{"formula": "Al2CS", "sg": "I-42d", "case": "(110) surface, 8.9 Å film", "xc": "PBEsol", "EA [eV]": 4.15}
{"formula": "LiMnIrO6", "sg": "#149", "case": "(11-20)-oriented surface, thickness t = 10.0 Å", "xc": "r2SCAN", "EA [eV]": 6.73}
{"formula": "TiP2S6", "sg": "#146", "case": "freestanding sheet, 1 monolayer", "xc": "r²SCAN+D3(BJ)", "EA [eV]": 5.05}
{"formula": "ordered Si0.5Sn0.5", "sg": "#95", "case": "(001)-oriented surface, H-passivated thin film, t = 8.9 Å", "xc": "HSE06", "EA [eV]": 3.41}
{"formula": "MgH2OCl2", "sg": "#62", "case": "(001)-oriented surface, thickness t = 11.3 Å", "xc": "PBEsol+D3(BJ)", "EA [eV]": 2.91}
{"formula": "ReTe2", "case": "freestanding sheet", "xc": "HISS", "EA [eV]": 3.59}
{"formula": "ScAg2InO4", "sg": "P-3m1", "case": "(10-10) surface, 5.6 Å film", "xc": "PBEsol", "EA [eV]": 4.53}
{"formula": "Nb2W2O11", "sg": "#166", "case": "freestanding sheet, 2 layers thick", "xc": "LDA", "EA [eV]": 6.92}
{"formula": "TlHBr2", "sg": "#140", "case": "(100)-oriented surface, thickness t = 7.3 Å", "xc": "HISS", "EA [eV]": 2.80}
{"formula": "WSb2S", "sg": "C2/m", "case": "(010) surface, 4.8 Å film", "xc": "PBEsol", "EA [eV]": 3.94}
{"formula": "ordered In0.25Al0.75As0.25Sb0.75", "sg": "#8", "case": "(010)-oriented surface, thickness t = 6.5 Å", "xc": "HSEsol", "EA [eV]": 4.74}
{"formula": "AsSe2", "sg": "#12", "case": "freestanding sheet, 5 layers thick", "xc": "r²SCAN+D3(BJ)", "EA [eV]": 4.37}
{"formula": "CdZn2O3", "sg": "#139", "case": "(110)-oriented surface, thickness t = 4.5 Å", "xc": "PBEsol", "EA [eV]": 4.66}
{"formula": "SbAt3", "sg": "R-3", "case": "sheet, 2 layers", "xc": "v2-sregTM", "EA [eV]": 4.13}
{"formula": "K2LaO6At", "sg": "#225", "case": "(110)-oriented surface, thickness t = 9.2 Å", "xc": "HSE06", "EA [eV]": 4.70}
{"formula": "CuGeO3", "sg": "#14", "case": "(010)-oriented surface, thickness t = 6.8 Å", "xc": "HSE06", "EA [eV]": 4.78}